Calculated properties

Formula  Case  Functional  Remark  Initial-state Ga 1s core-level binding energy shift relative to the Ga average in the defect-free film [eV]  Change in the atom's initial-state Ga 1s binding energy on introducing the defect [eV]
amorphous InGaZnO4  Ga atom (bonded to 4 O; 2.75 Å from the defect) at an O vacancy holding two H (charge 0; as two H on metals; the missing O was bonded to 1 In, 1 Ga and 1 Zn; nearest metals Ga at 1.9 Å, Zn at 2.3 Å, In at 2.5 Å, Ga at 2.8 Å and Ga at 3.1 Å)  r²SCAN  not checked against measurements; a learned potential made the glass; includes a lasting rearrangement of the glass; with the core hole its sign may differ  0.26  0.18